First-principles data

orthorhombic Gd3GaO6 (Cmc2_1, no. 36) was studied in r²SCAN (remark: the magnetic order is undecided), where its maximum local magnetic moment equals 6.86 Bohr magnetons, its magnetic polarization J equals 0.00 T and its energy advantage of parallel spin alignment over the best alternative arrangement equals -3 meV per magnetic atom.
Within optB86b-vdW, rhombohedral ordered ZnSe0.8S0.2 (R3m, no. 160) is found to have a volume per atom of 22.4 A^3/atom.
Within r2SCAN+rVV10 with the gap of HSE06, with independent particles, MgAs2 (I4122) is found to have a film extinction coefficient at 365 nm of 2.08 and a film RI at 365 nm of 4.09.
Cu2ZnSnS4 (I-42m) was studied in HSE06, where its HSE06 minimum same-k energy spacing from the lowest conduction band to the next near the conduction band minimum (up to 5 eV) equals 1.65 eV.
monoclinic Sc2Br2Cl (C2/m, no. 12) was studied in r²SCAN, where its volume per atom equals 28.1 A^3/atom.
Within r²SCAN, tetragonal CdSiN2(112) surface (I-42d, no. 122) (remark: may be polar) is found to have a surface energy σ of 2.28 J m-2.
orthorhombic AgCu2PS4 (Pmn2_1, no. 31) was studied in r²SCAN (remark: without LO-TO splitting), where its top zone-centre optical mode equals 504 cm^-1.
Within r²SCAN, D024 TiPd3 is found to have a spin polarization of the current (negative for minority spin) of 0.00 %, a minimum plasma energy ħω_p over all directions of 2.27 eV, a maximum directional plasma frequency ω_p,max of 2.60 eV, a ρ × λ of 37.1 10⁻¹⁶ Ω m², a product of bulk resistivity and mean free path along the most favourable axis of 27.3 10⁻¹⁶ Ω m² and a resistivity times electron mean free path along the axis where the product is largest of 45.1 10⁻¹⁶ Ω m².